Simulation summary

- SiO₂ on (001)-oriented Si (structure model 4), Si dangling bond (backed by three Si, a centre of the Pb family) near the interface, 1.3 Å into the Si from interface 1: r2SCAN meta-GGA (remark: one site in one model; shallow levels aren't counted) stable charge state at the Si VBM 0.00 e, stable charge state at the Si CBM -1 e
- an isolated pair of neutral Br and Lu atoms, lowest electronic state found, relative to the separate atoms: scalar-relativistic Hartree-Fock (remark: not checked against measurements) interatomic potential energy U(r) at r = 0.8 Å 511.6 eV, interatomic potential energy U(r) at r = 0.9 Å 319.0 eV, interatomic potential energy U(r) at r = 1 Å 203.9 eV, interatomic potential energy U(r) at r = 1.1 Å 132.7 eV, interatomic potential energy U(r) at r = 1.2 Å 88.55 eV, interatomic potential energy U(r) at r = 1.3 Å 60.30 eV